Relaxed structures from a DFT study of one impact of a neutral 15 eV Ar atom on bare amorphous Al2O3; incident along the normal, aimed at a point 0.1 Å from the highest Al atom, on a line that passes 0.10 Å from Al 0.5 Å below the top and 1.69 Å from O at the top

They can include metastable forms, forms that only their symmetry keeps from distorting, and reference structures, such as a clean host or a free molecule. Many lattices were held, and may come from another functional. Learned potentials proposed many of the starting structures, and made any amorphous part.

A slab after an impact (72 Al, 12 H and 114 O atoms), relaxed in r2SCAN with the first 60 atoms held:
198
Lattice="10.2898 10.699 0 -10.437 10.699 0 0 0 24.1" pbc="T T F"
H 0.559 4.656 2
H 0.485 15.355 2
H -0.83 11.412 2.199
H 9.533 11.412 2.199
H -4.731 10.403 2.731
H 5.632 10.403 2.731
O 0.467 5.129 2.829
O -0.616 10.666 2.761
O 9.748 10.666 2.761
O 0.393 15.828 2.829
H -1.147 6.821 3.071
H -1.221 17.52 3.071
O -5.282 10.394 3.52
O 5.081 10.394 3.52
H -4.587 14.024 3.611
H 5.776 14.024 3.611
O -1.696 6.339 3.703
H -9.363 10.731 3.696
H 1 10.731 3.696
O -1.77 17.038 3.703
O -0.469 2.857 3.856
O -3.055 9.059 3.923
O 7.309 9.059 3.923
O -0.542 13.556 3.856
O -3.043 11.811 4.008
O 7.321 11.811 4.008
O -5.227 13.43 4.013
O 5.137 13.43 4.013
O 2.407 3.369 4.13
Al -0.915 4.684 4.081
Al 1.776 5.05 4.104
O 2.843 6.349 4.106
Al -1.723 10.293 4.097
Al 8.641 10.293 4.097
O 2.334 14.068 4.13
Al -0.988 15.383 4.081
Al 1.702 15.749 4.104
O 2.77 17.048 4.106
O -8.729 11.228 4.281
O 1.634 11.228 4.281
Al 1.059 2.227 4.485
Al 0.985 12.926 4.485
O -2.481 4.029 4.639
Al -4.743 11.76 4.626
Al 5.621 11.76 4.626
O -2.555 14.728 4.639
O -0.754 8.793 4.656
O -0.828 19.492 4.656
Al -1.891 2.212 4.85
Al -4.665 9.097 4.78
Al 5.698 9.097 4.78
Al -1.964 12.911 4.85
Al -2.292 7.673 4.858
Al -2.366 18.371 4.858
O -6.587 9.044 5.201
O 3.776 9.044 5.201
O 0.419 4.942 5.326
Al -6.573 13.875 5.336
Al 3.79 13.875 5.336
O 0.345 15.641 5.326
Al 3.094 7.44 5.367
O -1.059 11.41 5.409
O 9.312 11.412 5.421
Al 3.065 18.085 5.442
Al -7.432 10.628 5.516
Al 2.933 10.644 5.459
O -6.407 12.062 5.504
O 3.962 12.054 5.491
O 6.295 7.545 5.554
O -4 7.611 5.608
O -4.408 10.407 6.033
O 5.959 10.419 5.984
Al -3.478 4.181 6.123
Al -3.537 14.865 6.133
O 0.833 2.305 6.233
Al -0.042 8.252 6.151
O 0.733 13.011 6.237
O -5.3 14.892 6.218
O 5.068 14.852 6.176
Al -0.141 18.974 6.169
O 1.514 18.323 6.349
O -1.291 7.061 6.358
O 1.605 7.61 6.384
O -1.445 17.809 6.365
O -2.827 13.258 6.544
O 2.767 4.019 6.624
O 7.554 13.272 6.553
O 2.668 14.749 6.601
O -6.239 6.645 6.664
Al 0.126 11.283 6.725
Al 0.215 0.592 6.753
Al 0.981 4.002 6.755
O 3.984 6.815 6.777
Al 0.895 14.711 6.78
O 1.927 10.629 6.897
O -8.424 10.64 6.99
O -3.102 5.574 7.086
O -3.166 16.25 7.118
Al 5.868 6.837 7.205
O -0.375 9.586 7.224
Al -4.463 6.895 7.27
O -0.476 20.309 7.259
Al 3.945 15.644 7.574
Al 4.045 4.737 7.707
Al 5.881 10.104 7.696
Al -1.446 6.047 7.815
Al -4.44 9.997 7.774
Al -1.486 16.749 7.799
Al 2.535 7.147 7.86
O -0.171 4.595 7.961
Al -2.396 12.524 8.046
Al 8.016 12.53 8.04
O -0.308 15.293 8.009
Al 1.723 17.87 8.074
O -0.58 1.384 8.191
O 6.257 8.377 8.183
O -0.705 12.047 8.171
O -3.919 8.341 8.322
O 7.183 11.042 8.479
O -0.018 18.041 8.521
O 2.517 5.571 8.627
O -5.205 5.925 8.642
O 5.169 5.887 8.623
O -5.968 10.432 8.645
Al 2.519 10.387 8.611
O 4.386 10.535 8.559
O -3.307 11.13 8.592
O 2.324 16.304 8.601
Al -7.844 10.329 8.738
O 4.472 14.152 8.662
O -5.863 14.06 8.791
O -0.286 7.377 8.855
O 2.606 8.533 8.879
Al -0.323 9.152 8.911
Al -0.391 19.735 8.93
O -7.898 8.496 9
O 2.257 12.243 9.076
O -8.129 12.161 9.269
O -1.974 5.431 9.418
O 0.831 10.364 9.471
Al 0.536 12.112 9.456
O 7.484 13.44 9.482
O -2.851 13.512 9.466
O -1.957 16.518 9.505
Al 0.556 1.344 9.571
O -9.648 10.294 9.608
Al -0.507 4.468 9.768
O 8.513 9.056 9.82
Al 3.392 13.327 9.79
Al 5.807 13.908 9.814
Al 6.873 8.335 9.864
O -1.765 9.354 9.859
Al -0.631 15.293 9.895
Al -6.961 13.244 9.95
Al -4.522 13.862 9.959
Al 7.743 10.633 10.184
O -0.132 13.526 10.237
O -0.113 2.805 10.285
Al -3.142 8.23 10.273
Al -2.721 10.734 10.277
Al 2.302 5.366 10.403
Al -5.375 6.015 10.354
Al 5.064 6.005 10.367
Al -5.591 10.607 10.434
Al 4.725 10.714 10.356
Al 2.217 16.038 10.369
O 4.864 12.476 10.487
O 6.231 9.844 10.612
O -5.465 12.41 10.629
O 0.585 5.502 10.66
Al -0.185 7.106 10.695
Al 2.656 8.362 10.714
O 6.372 7.048 10.847
Al -7.737 8.328 10.822
O -4.083 9.771 10.796
O 2.778 14.516 10.83
O 0.545 16.27 10.805
O 2.898 3.849 10.869
O -4.407 4.582 10.874
O 3.475 6.681 10.868
O -4.402 15.317 10.943
O 3.324 17.346 10.892
Al -1.742 2.64 11.048
Al -2.804 5.613 11.036
O -4.13 6.994 10.972
O -6.995 9.867 11.047
O 3.405 9.883 11.02
Al -1.742 13.332 10.984
O 1.063 8.111 11.245
Al -2.774 16.424 11.154
O -1.824 7.17 11.266
O 8.479 11.658 11.292
O -2.046 11.754 11.442
O -1.767 14.96 11.449
O -1.827 4.237 11.641
Al -0.155 17.66 11.644
O 1.045 18.825 11.631
O -1.757 17.527 12.093
